Simulation summary

## AlPdNb [P63/mmc], on the lattice of NbPdGa
DFT (PBEsol) results
resistivity times mean free path, ρλ (along c): 5.324 10⁻¹⁶ Ω m²

## Ta2NiAl3 [R-3m]
r2SCAN meta-GGA results
resistivity times mean free path, ρλ (along c): 14.71 10⁻¹⁶ Ω m²

## IrSc2Mg [P4/mmm], on the lattice of MgSc2Ni
r2SCAN meta-GGA results
resistivity times mean free path, ρλ (along c): 23.72 10⁻¹⁶ Ω m²

## Cu2Au2YSr [P-3m1]
r2SCAN meta-GGA results
resistivity times mean free path, ρλ (along c): 19.16 10⁻¹⁶ Ω m²